First-principles data

At the DFT (r2SCAN) level, ordered Sc₀.₇₅Ga₀.₂₅N [P4̄3m, No. 215] shows a total magnetic moment per atom of 0.00 μB/atom.
At the DFT (r2SCAN) level, ScInS2 [P63/mmc] shows an atomic volume of 22.5 Å³ per atom.
According to r2SCAN+U, CaYNiF₇ [Pca2₁, No. 29] has a calculated density of 4.28 g/cc and an E_compound − E_competing phases of 61 meV atom⁻¹.
According to DFT (r2SCAN), the (11-21) surface of YFe3Si2 [P6/mmm] has a surface energy of 1.93 J m-2.